Ru(0001), with a full layer of H in fcc hollows, O atom (in C8H21HfO4; bonded to C and Hf; O-C 1.40 Å, O-Hf 1.91 Å) of reacted Hf(OEt)4 (turned into C8H21HfO4 (with H from the slab, on Ru)), coverage 0.63 per nm² / PBEsol ΔSCF on r2SCAN+rVV10 geometries (remark: its lab check passed, but had no case like this; other products may be lower) / O 1s binding energy (referenced to the Fermi level, calibrated to one measured line) 530.95 eV
m-HfO2(010) clad between Mo(110) electrode layers, O atom (bonded to 4 Hf at 2.10 to 2.33 Å; 2.4 Å from the defect's centre; 4.1 Å into the monoclinic HfO2(010) from the electrode's outer plane) at H on O's site (1.8 Å into the monoclinic HfO2(010) from the electrode's outer plane) in a stack / r2SCAN ΔSCF (remark: atoms' shifts narrowly missed their lab check; one small model of the interface; atoms move off their sites; the oxide's binding energies are probably too high) / O 1s BE (vs. E_F, calibrated to one measured line) 531.18 eV
amorphous HfO2 bearing 6.7 OH groups per square nanometer, surface O atom (bonded to H and Hf, and to Zr of the adsorbate; accepting an H bond from O; 1.7 Å below the adsorbate-free surface's top heavy atom) beside the adsorbed product of the step O-H* + ZrCp(NMe2)3 → O-Zr(C5H5)(NMe2)2* + HNMe2, areal coverage of 0.84 per square nanometer / r2SCAN ΔSCF on r2SCAN+rVV10 geometries (remark: its lab check passed, but had no case like this; one small patch, and a learned potential made the glass; the product may have lower forms) / BE(O 1s) relative to E_vac of the surface prior to adsorption (single-line experimental calibration) 535.85 eV / O 1s chemical shift referenced to the substrate's own O 1s line 1.50 eV / O 1s XPS shift due to initial-state effects, measured from the substrate's own peak 0.67 eV / O 1s core-level shift from the substrate line (final-state part only) 0.83 eV
bare hexagonal La2O3(0001), surface O atom (bonded to 4 La; 0.9 Å below the adsorbate-free surface's top heavy atom; one of 3 alike) beside reacted hexafluorobutadiene (split into 3 × F (on La) and C4F3 (on La and O)), coverage 0.83 per nm² / HSE06 ΔSCF on r2SCAN+rVV10 geometries (remark: its lab check passed, but had no case like this; other products may be lower; a little less sure, as it converged slowly) / BE(O 1s) relative to E_vac of the surface prior to adsorption (single-line experimental calibration) 533.20 eV
Si(100)(2×1) with 0.5 ML OH and 0.5 ML H paired on each dimer, with OH confined to one side of the row, O atom (in C4H12O4Ti; bonded to C and Ti, and to Si of the surface) of reacted Ti(OMe)4 (turned into C4H13O5Ti (with OH from the slab, on Si)), areal coverage of 0.85 per square nanometer / HSE06 ΔSCF on r2SCAN+rVV10 geometries (remark: its lab check passed, but had no case like this; the surface is metastable, as it has a lower form; other products may be lower) / BE(O 1s) relative to E_vac of the surface prior to adsorption (single-line experimental calibration) 537.04 eV
clean Ir(111) surface, O atom (in C2CoNO3; bonded to C; O-C 1.17 Å) of reacted Co(CO)3(NO) (split into C2CoNO3 (on Ir) and CO (on Ir)), areal coverage of 0.98 per square nanometer / r2SCAN ΔSCF on r2SCAN+rVV10 geometries (remark: its lab check passed, but had no case like this; other products may be lower) / O 1s binding energy (referenced to the Fermi level, calibrated to one measured line) 530.95 eV
Al2O3 (amorphous, bare surface), surface O atom (bonded to 3 Al; 1.3 Å below the adsorbate-free surface's top heavy atom) beside intact adsorbed pyridine, areal coverage of 0.90 per square nanometer / PBEsol ΔSCF on r2SCAN+rVV10 geometries (remark: one small patch, and a learned potential made the glass; a bond of the surface opens) / BE(O 1s) relative to E_vac of the surface prior to adsorption (single-line experimental calibration) 537.06 eV / O 1s chemical shift referenced to the substrate's own O 1s line 0.17 eV
hydroxylated wurtzite ZnO(0001) (5.6 bridging OH/nm²), surface O atom (bonded to H and Zn, and to Zn of the adsorbate; donating an H bond to O; 0.7 Å above the adsorbate-free surface's top heavy atom) beside the adsorbed product of the step O-ZnMe* + H2O → O-Zn(OH)* + CH4 (earlier: ZnMe2 binds at O-H and loses Me as CH4), areal coverage of 0.92 per square nanometer / HSE06 ΔSCF on r2SCAN+rVV10 geometries (remark: its lab check passed, but had no case like this; the slab has an unscreened polarization field; the slab's own field lowers the top's lines by roughly 0.2 eV against the substrate's; the product may have lower forms) / BE(O 1s) relative to E_vac of the surface prior to adsorption (single-line experimental calibration) 534.54 eV / O 1s chemical shift referenced to the substrate's own O 1s line 1.42 eV
clean W(110) surface, O atom (bonded to C and Si) of intact adsorbed Si(OEt)4, areal coverage of 0.88 per square nanometer / PBEsol ΔSCF on r2SCAN+rVV10 geometries (remark: its lab check passed, but had no case like this; partly dissociated, with a bond stretched by over 18%; at best metastable, as a reacted form is lower; the hole is probably overscreened in this small cell) / O 1s binding energy (referenced to the Fermi level, calibrated to one measured line) 532.35 eV
hydroxylated α-cristobalite SiO2(101) (single silanols, 4.9 OH/nm²), O atom (in C2H7O3Si; bonded to O and Si) of the adsorbed product of the step O-SiHMe2* + O3 → O-SiMe2(OOOH)* (earlier: SiH2Me2 binds at O-H and loses H as H2), areal coverage of 0.61 per square nanometer / PBEsol ΔSCF on r2SCAN+rVV10 geometries (remark: its lab check passed, but had no case like this; the product may have lower forms) / BE(O 1s) relative to E_vac of the surface prior to adsorption (single-line experimental calibration) 538.44 eV / O 1s chemical shift referenced to the substrate's own O 1s line 0.50 eV
TiO2(101) (anatase, clean surface), surface O atom (bonded to 2 Ti, and to In of the adsorbate; level with the adsorbate-free surface's top heavy atom) beside intact adsorbed InMe3, areal coverage of 0.86 per square nanometer / HSE06 ΔSCF on r2SCAN+rVV10 geometries (remark: its lab check passed, but had no case like this) / BE(O 1s) relative to E_vac of the surface prior to adsorption (single-line experimental calibration) 535.70 eV / O 1s chemical shift referenced to the substrate's own O 1s line 0.06 eV
hydroxylated monoclinic ZrO2(-111) surface (4.5 bridging OH/nm²), surface O atom (bonded to H and Zr, and to Ti of the adsorbate; 0.9 Å above the adsorbate-free surface's top heavy atom) beside intact adsorbed TiCl4, areal coverage of 0.75 per square nanometer / HSE06 ΔSCF on r2SCAN+rVV10 geometries (remark: its lab check passed, but had no case like this; a bond of the surface opens) / BE(O 1s) relative to E_vac of the surface prior to adsorption (single-line experimental calibration) 536.47 eV / O 1s chemical shift referenced to the substrate's own O 1s line 1.84 eV
clean GaN(10-10) surface, O atom (bonded to C, and to Ga of the surface) of intact adsorbed HCOOH, areal coverage of 1.01 per square nanometer / r2SCAN ΔSCF on r2SCAN+rVV10 geometries (remark: its lab check passed, but had no case like this; at best metastable, as a reacted form is lower) / BE(O 1s) relative to E_vac of the surface prior to adsorption (single-line experimental calibration) 535.37 eV
Mo(110), with half a layer of O in threefold hollows (2×1), surface O atom (bonded to 3 Mo, and to Hf of the adsorbate; 0.2 Å above the adsorbate-free surface's top heavy atom; one of 2 alike) beside reacted Hf(NEt2)4 (split into C12H30HfN3 (on O) and C4H10N (on Mo)), coverage 0.55 per nm² / RPBE ΔSCF on r2SCAN+rVV10 geometries (remark: its lab check passed, but had no case like this; other products may be lower) / O 1s binding energy (referenced to the Fermi level, calibrated to one measured line) 530.43 eV
hydroxylated (010) face of beta-Ga2O3 bearing 5.8 terminal and 5.8 bridging OH groups per square nanometer, O atom (in C4H10GaO3; bonded to H and O; donating an H bond to O) of the adsorbed product of the step O-GaEt2* + O3 → O-GaEt(CH2CH2-OOOH)* (earlier: GaEt3 binds at O-H and loses Et as C2H6), areal coverage of 0.73 per square nanometer / PBEsol ΔSCF on r2SCAN+rVV10 geometries (remark: its lab check passed, but had no case like this; the product may have lower forms; less sure, as electrons probably drifted into a level that the hole pulls down) / BE(O 1s) relative to E_vac of the surface prior to adsorption (single-line experimental calibration) 538.30 eV / O 1s chemical shift referenced to the substrate's own O 1s line 2.53 eV
Mo(110)/a-SiO2/Mo(110) stack with 1.8 extra O atoms per nm², O atom (bonded to 2 Si at 1.62 Å and 1 La at 2.91 Å; bonded to the added La; 3.8 Å into the amorphous SiO2 from the electrode's outer plane) at La on Mo's site (1.6 Å into the amorphous SiO2 from the electrode's outer plane) in a stack / LAK ΔSCF on r2SCAN geometries (remark: atoms' shifts narrowly missed their lab check; one small model of the interface; the stack has a lower, rebuilt form; includes a wider rearrangement of the stack; atoms move off their sites; the oxide's binding energies are probably too high) / O 1s BE (vs. E_F, calibrated to one measured line) 533.15 eV
clean AlN(10-10) surface, O atom (in C5H2F5O2; bonded to C, and to Al of the surface; accepting an H bond from O) of reacted hexafluoroacetylacetone (enol) (split into C5H2F5O2 (on Al and N) and F (on Al)), areal coverage of 1.08 per square nanometer / PBEsol ΔSCF on r2SCAN+rVV10 geometries (remark: its lab check passed, but had no case like this; other products may be lower) / BE(O 1s) relative to E_vac of the surface prior to adsorption (single-line experimental calibration) 536.97 eV
bare Co(0001), O atom (bonded to C, and to 2 Co of the surface) of intact adsorbed EtCOOH, coverage 1.19 per nm² / PBEsol ΔSCF on r2SCAN+rVV10 geometries (remark: its lab check passed, but had no case like this) / O 1s binding energy (referenced to the Fermi level, calibrated to one measured line) 532.74 eV
bare β-Si3N4 (0001) surface, O atom (bonded to C; O-C 1.16 Å) of intact adsorbed dicobalt hexacarbonyl tert-butylacetylene, areal coverage of 0.67 per square nanometer / r2SCAN ΔSCF on r2SCAN+rVV10 geometries (remark: its lab check passed, but had no case like this; the surface is metastable, as it has a lower form; partly dissociated, with a bond stretched by over 18%; at best metastable, as a reacted form is lower; a bond of the surface opens) / BE(O 1s) relative to E_vac of the surface prior to adsorption (single-line experimental calibration) 537.69 eV
bare Si0.5Ge0.5(100), with buckled dimers (p(2×2)), O atom (in C4H10AlO; bonded to C and Al, and to Si of the surface) of reacted AlMe2(OiPr) (split into C4H10AlO (on Ge and Si) and CH3 (on Si)), coverage 0.82 per nm² / PBEsol ΔSCF on r2SCAN+rVV10 geometries (remark: its lab check passed, but had no case like this; one random arrangement of the alloy; other products may be lower) / BE(O 1s) relative to E_vac of the surface prior to adsorption (single-line experimental calibration) 538.02 eV
bare 4H-SiC(11-20), O atom (bonded to H and C) of intact adsorbed acetylacetone (enol), coverage 0.93 per nm² / r2SCAN ΔSCF on r2SCAN+rVV10 geometries (remark: at best metastable, as a reacted form is lower) / BE(O 1s) relative to E_vac of the surface prior to adsorption (single-line experimental calibration) 536.93 eV
amorphous Ta2O5 with 4.7 OH per nm², surface O atom (bonded to H and Ta, and to Al of the adsorbate; 0.7 Å below the adsorbate-free surface's top heavy atom; one of 2 alike) beside the adsorbed product of the step O-H* + O-AlMe(OiPr)* → (O)2Al(OiPr)* + CH4 (earlier: AlMe2(OiPr) monomer binds at O-H and loses Me as CH4), coverage 0.79 per nm² / r2SCAN ΔSCF on r2SCAN+rVV10 geometries (remark: its lab check passed, but had no case like this; one small patch, and a learned potential made the glass; the surface is metastable, as it has a lower form; the product may have lower forms) / BE(O 1s) relative to E_vac of the surface prior to adsorption (single-line experimental calibration) 537.74 eV / O 1s chemical shift referenced to the substrate's own O 1s line 2.50 eV / O 1s XPS shift due to initial-state effects, measured from the substrate's own peak 0.83 eV / O 1s core-level shift from the substrate line (final-state part only) 1.67 eV
clean Pt(111) surface, O atom (bonded to O, and to Pt of the surface) of intact adsorbed O2, areal coverage of 0.94 per square nanometer / PBEsol ΔSCF on r2SCAN+rVV10 geometries / O 1s binding energy (referenced to the Fermi level, calibrated to one measured line) 530.82 eV
amorphous Si2N2O terminated with 1.7 NH2, 3.4 OH and 3.4 NH per nm², O atom (bonded to N of the surface; accepting an H bond from O) of reacted O3 (split into O2 (on Si) and H2NO (with NH2 from the slab, with no bond to the surface)), areal coverage of 0.85 per square nanometer / PBEsol ΔSCF on r2SCAN+rVV10 geometries (remark: its lab check passed, but had no case like this; one small patch, and a learned potential made the glass; the surface is metastable, as it has a lower form; other products may be lower; less sure, as electrons probably drifted into a level that the hole pulls down) / BE(O 1s) relative to E_vac of the surface prior to adsorption (single-line experimental calibration) 538.39 eV / O 1s chemical shift referenced to the substrate's own O 1s line 2.05 eV